DFT results

AM05 gives monoclinic Sr2Mg2Zn3CuSi4 [Cm, no. 8] (remark: doubtful: it includes the strain energy of another functional's geometry) a SrMgZn2Si2–SrMgCu2Si2 mixing energy (P-3m1 endmembers as reference) of -1.536 meV atom⁻¹.